Simulation summary

## barium disilicide (P6/mmm), uniaxial [11-20] strain of -1%
AM05 results
density of states within about 0.2 eV of the Fermi level: 0.581 states/eV per atom
mean Fermi velocity: 5.527 10⁵ m/s
energy relative to the unstrained cell: 0.291 meV/atom
uniaxial stress, positive in tension: -0.495 GPa

## Ga₂LuZn (P4/mmm)
SevenNet-0 (machine-learned potential) results
remark: without LO-TO splitting
highest zone-center phonon frequency: 141 cm-1